First-principles data

[r²SCAN+rVV10] MnCl2(10-14), top Mn atom (originally bonded to 5 Cl) carrying 2 PF3, 1.58 nm² cell (remark: a state may be metastable): QTAIM charge of the Mn atom = 1.36 e, combined Bader charge of the ligands = 0.02 e, Mn atom outward displacement = 0.59 angstrom, shortest bond length between the Mn atom and the surface = 2.49 angstrom, CN of Mn to the surface (remaining bonds, excluding ligands) = 4